According to r²SCAN, a Zn atom (bonded to 5 O; 2.54 Å from the defect) at an O vacancy (charge +2; the missing O was bonded to 2 In and 2 Zn; nearest metals In at 2.4 Å, Zn at 2.4 Å, Zn at 2.5 Å, In at 2.7 Å and Ga at 3.4 Å) in InGaZnO4 (amorphous, low density, 5.24 g/cm³) (remark: such values missed their lab check; a learned potential made the glass) has a quadrupole coupling C_Q of ⁶⁷Zn of 20.4 MHz and a field-gradient asymmetry η of 0.22.